Calculated properties

compound	space group	case	functional	remark	result
SnW2MoS8	P3m1	-3% uniaxial strain along [11-20], other dimensions held	GFN1-xTB (tight binding)	doubtful: it relaxed to a cell whose proportions differ from the given one's by over 8%	energy relative to the unstrained cell 9.989 meV/atom; uniaxial stress, positive in tension -6.532 GPa
1T-stannic selenide	-	-3% biaxial strain in the (0001) plane	SevenNet-0+D3(BJ) (machine-learned potential)	-	energy relative to the unstrained cell 14.49 meV/atom; mean in-plane stress, positive in tension -3.222 GPa
SnSi3O8	C2/m	+2% uniaxial strain along [010], other dimensions held	PET-OMat-S (machine-learned potential)	-	energy relative to the unstrained cell 6.158 meV/atom; uniaxial stress, positive in tension 10.70 GPa
GaIn2P2Sb	P3m1	+3% shear strain between [0001] and [11-20]	PET-MAD-S 1.6+D3(BJ) (machine-learned potential)	-	energy relative to the unstrained cell 1.679 meV/atom; shear stress 0.713 GPa